Simulation summary

Within PBEsol+DMFT, ordered Ta0.5Nb0.5Mo [P4/mmm] is found to have a largest persistent d-electron local moment in the paramagnet of 0.055 Bohr magnetons, a max. d-shell μ_inst of 1.742 Bohr magnetons and a quasiparticle mass enhancement of 1.078. ScAu3Al2 [P4/mmm] was studied in PBEsol, where its in-plane ρλ product equals 10.23 10⁻¹⁶ Ω m², its out-of-plane (c-axis) ρλ product equals 13.69 10⁻¹⁶ Ω m² and its Voigt-Reuss-Hill Poisson ratio ν_VRH equals 0.396. Within PET-OMAD-S (machine-learned potential), Y2ScRh3Ni3In3 [Imm2] (+1% biaxial strain in the (010) plane) is found to have a strain energy per atom of 1.918 meV/atom and an average in-plane stress (tensile positive) of 1.803 GPa. TiW2Co [Imm2] was studied in MACE-MPA-0 (machine-learned potential), where its mean atomic volume equals 14.6 Å³/atom. Within WC, Sn2PbGe3Te6 [P1] (remark: doubtful) is found to have an electron effective mass of 0.14 m_e. Ca2MgSbAs [Cmc21] was studied in PET-OMat-S (machine-learned potential), where its formation energy equals -0.95 eV/atom. Cu4Co4Pt2MnNi [I4/mmm] was studied in PBEsol+SOC, where its magnetic moment per atom equals 0.96 μB/atom. KYSe2 [P-3m1] was studied in r2SCAN, where its theoretical direct band gap equals 2.968 eV. Within OFR2, gamma′-tetranickel nitride is found to have an average DOS within approximately ±0.2 eV of the Fermi level of 1.569 states/eV per atom, a near-EF spin polarization of -44.32 % and a maximum spin magnetic moment on a single atom of 0.675 Bohr magnetons. K3ScCl6 [R-3] (under uniaxial strain of +2.4% in the [0001] direction, other dimensions fixed) was studied in HSE06+BSE, where its binding energy of the first direct exciton equals 2.378 eV, its energy of the first bright exciton equals 3.906 eV and its n(589 nm) with excitonic effects equals 1.748. Within PBEsol, Zn6S2TeSe3 [P1] (ε_[001] = +1.5%, uniaxial) is found to have a lowest zone-centre optic mode frequency (negative when imaginary) of 53.95 cm⁻¹. TaV2W3C3 [P3m1] was studied in r2SCAN, where its formation energy equals -0.36 eV/atom.